When Nb3Se6Te2TiV (space group P63/mmc, no. 194) is calculated with DFT (PBEsol), the volume is 20.4 Å³/atom. When Fe6Mn4O15 (space group C2/c, no. 15) is calculated with hybrid DFT (HSE06), the volume is 10.1 Å³/atom. When O6Ru2W (space group P-421m, no. 113) is calculated with DFT (r2SCAN), the volume is 10.8 Å³/atom. When AuCuO4Se (space group Imma, no. 74) is calculated with r2SCAN+rVV10, the volume is 12.1 Å³/atom.